1. wurtzite Ga0.75Sc0.25N with Al on 8.33% of the cation sites, stress-free, one quasi-random Ga32Sc12Al4N48 cell, single domain: DFT (r2SCAN) (remark: not checked against measurements) elastic constant C11 303 GPa, elastic constant C12 139 GPa, elastic constant C13 118 GPa, elastic constant C33 267 GPa, elastic constant C44 84 GPa
2. (111) face of bare silver, ordered monolayer of the phosphonic acid C4H11O3P (R-PO(OH)2 → RPO3H* + ½ H2, R = butyl), molecular coverage 3.97 nm⁻², 2 per periodic cell: BEEF-vdW on rev-vdW-DF2 geometries (remark: not checked against measurements) average reaction energy per adsorbate (uncoated surface and gas as reference, negative = favourable) -1.01 eV, Φ_bare 4.67 eV
3. polar orthorhombic (Pca21) ZrO2 with In on 12.5% of the cation sites and Nb on 12.5% of the cation sites, stress-free, one quasi-random Zr24In4Nb4O64 cell, uniform polarization reversal with the polar and spacer layers swapping roles: DFT (LDA) (remark: the same calculation in r2SCAN+rVV10 missed its lab check; real films switch at far lower fields) intrinsic coercive field from the maximum slope of the switching path, forward 9.6 MV/cm, intrinsic coercive field from the maximum slope of the switching path, backward 9.7 MV/cm
4. amorphous Al2O3 with 7.2 OH/nm², reaction O-H* + GaMe3 → O-GaMe2* + CH4 (GaMe3 = trimethylgallium) at a full inhibitor layer of aniline (bound by aniline + OH* → C6H6N* + H2O; 4.5 per nm²), less one molecule per cell,, cell footprint 1.11 nm², gas pressure set to 10 Pa: transition-state theory on ωB97M-V//r²SCAN+rVV10 (remark: not checked against measurements; one patch of a glass that a learned potential made; the slab has a lower form; with estimated vibrations) Arrhenius activation energy of the gaseous product's desorption step, 250 °C 0.10 eV, log10[k_des(product) (s⁻¹)] at 250 °C 11.5
5. O at the (10-12)[1-210] symmetric tilt grain boundary in hcp Ru, segregant areal density 1.46 nm^-2: RPBE (remark: the same calculation in r2SCAN missed its lab check) lowest segregation energy E_seg,min with respect to the most stable solute site in bulk Ru (negative if bound) -1.19 eV
6. H-terminated Si0.5Ge0.5(001)-(2×1) apart from the reaction site, pseudomorphically strained to Si (−2.0%), reaction SiH2Cl2(g) → SiH2Cl* + Cl* (dissociative adsorption; SiH2Cl goes to the Ge atom and Cl to the Si atom) at the two atoms of one dimer (bare Si and bare Ge), 2.36 nm² simulation cell: transition-state theory on r²SCAN+rVV10 (remark: this method missed its lab check on barriers; a barrierless path may exist; one random arrangement of the alloy) decadic logarithm of the rate per available site in 1/s, from the gas phase over the barrier, at 1 Torr and 400 °C 2.4, decadic logarithm of the rate per available site in 1/s, from the gas phase over the barrier, at 1 Torr and 600 °C 2.2, decadic logarithm of the rate per available site in 1/s, from the gas phase over the barrier, at 1 Torr and 800 °C 2.0, decadic logarithm of the rate per available site in 1/s, from the gas phase over the barrier, at 1 Torr and 1000 °C 2.0, lg(k/s⁻¹), adsorbed state → TS, at 400 °C 10.6, lg(k/s⁻¹), adsorbed state → TS, at 600 °C 10.8
7. Ir (iridium) (Fm-3m, cubic), under equibiaxial tensile strain in the (110) plane, relaxed along the normal: DFT (r2SCAN) (remark: past the first instability in r2SCAN) frequency of the softest non-translational phonon mode in a small supercell under 8% biaxial strain (negative values denote imaginary modes) -1.38 THz, frequency of the softest non-translational phonon mode in a small supercell under 12% biaxial strain (negative values denote imaginary modes) -3.11 THz
8. Rh 3-atom cluster on α-cristobalite SiO2(101) with 4.9 F per square nanometre, most favorable adsorption geometry found, cluster unreacted with the surface: r²SCAN+rVV10 (remark: this method missed its lab check; rests on an intact structure that is metastable against reacting with the surface; the flat form isn't level) formation energy per atom relative to the bulk metal 3.59 eV, E_bind per atom, free-atom reference (positive = stable) 2.20 eV